Calculated properties

When V4SnN2O in P-6m2 (in the unit cell of Ti4SnN2O) is calculated with r2SCAN, the near-Fermi-level density of states (DOS, window half-width ≈ 0.2 eV) is 0.950 states/eV per atom.
When wurtzite beryllium sulphide ((0001) in-plane biaxial strain of +1%) is calculated with PBEsol (remark: without LO-TO splitting), the highest optical phonon frequency at Γ is 607 cm-1.
We ran PBEsol on ordered Sc0.5Al0.5N in P4/mmm ((001) in-plane biaxial strain of +3.6%) and found that its ΔE vs. the undeformed cell is 31.84 meV atom⁻¹ and its average in-plane stress (tensile positive) is 13.24 GPa.
When Cr6ZnSi in P4/mmm is calculated with r2SCAN (remark: doubtful), the density ρ is 6.431 g/cm^3, the average nearest-neighbor distance is 2.567 Å, the length of lattice vector a is 4.201 Å, the unit-cell parameter c is 5.931 Å and the d_avg (Cr site to first-shell neighbours) is 2.704 Å.